DFT results

Calculations on the Σ59 (7-13)[11-2] symmetric tilt grain boundary in rock-salt TiN with r2SCAN (remark: not checked against measurements) yield a W_sep (to plain, relaxed crystal faces) of 2.39 J/m² and a bulk cleavage energy on the grain boundary planes of 4.77 J/m².